r²SCAN run on tetragonal Nb2MoRu4Ag [P4/mmm], copper substituting for silver, 1 of 4 replaced finished: density of electronic states g(E) within roughly 0.4 eV on either side of the Fermi level = 0.721 states/eV per atom
rSCAN run on tetragonal ScFeAl5 [P4/mmm], neutral scandium on the aluminum site (12-fold site), cell size N_atoms = 28 (remark: doubtful: the average over energy may be far from the value at the Fermi level itself, and can even change the other way) finished: density of electronic states g(E) within roughly 0.4 eV on either side of the Fermi level = 0.461 states/eV per atom
r²SCAN+SOC run on orthorhombic ordered W0.1875Mo0.8125 [Amm2] finished: density of electronic states g(E) within roughly 0.4 eV on either side of the Fermi level = 0.582 states/eV per atom
HSE06 run on tetragonal Pt4GaSi [P4/mmm] finished: density of electronic states g(E) within roughly 0.4 eV on either side of the Fermi level = 0.136 states/eV per atom
r²SCAN+rVV10 run on monoclinic YIr3 [C2/m] finished: density of electronic states g(E) within roughly 0.4 eV on either side of the Fermi level = 0.830 states/eV per atom
r²SCAN+rVV10 run on monoclinic NbW3S4Te4 [Pm], iron substituting for tungsten (next to 1 S), 1 of 6 replaced finished: density of electronic states g(E) within roughly 0.4 eV on either side of the Fermi level = 0.308 states/eV per atom, near-E_F spin polarization = 18.81 %, net magnetic moment of the simulation cell (spin only) = 1.548 μB, maximum site-projected spin moment = 2.497 μB
GGA-PBEsol run on hexagonal Zr3GaN2 [P6_3/mmc], arsenic substituting for nitrogen, 1 of 12 replaced finished: density of electronic states g(E) within roughly 0.4 eV on either side of the Fermi level = 0.416 states/eV per atom
r²SCAN+rVV10 run on L12 trinickel silicide finished: density of electronic states g(E) within roughly 0.4 eV on either side of the Fermi level = 0.588 states/eV per atom
PBEsol+U run on cubic URe3O12 [Im-3m] finished: density of electronic states g(E) within roughly 0.4 eV on either side of the Fermi level = 0.325 states/eV per atom
OFR2 run on monoclinic ZrNi2Al5 [C2/m], scandium substituting for zirconium, 1 of 4 replaced finished: density of electronic states g(E) within roughly 0.4 eV on either side of the Fermi level = 0.332 states/eV per atom
v2-sregTM run on trigonal Pt2In3 [P-3m1] finished: density of electronic states g(E) within roughly 0.4 eV on either side of the Fermi level = 0.244 states/eV per atom
HSE06 run on monoclinic Ti2VC2 [C2/m], neutral missing carbon atom (next to 5 Ti and 1 V), cell size N_atoms = 30 (remark: doubtful: the average over energy may be far from the value at the Fermi level itself, and can even change the other way) finished: density of electronic states g(E) within roughly 0.4 eV on either side of the Fermi level = 0.418 states/eV per atom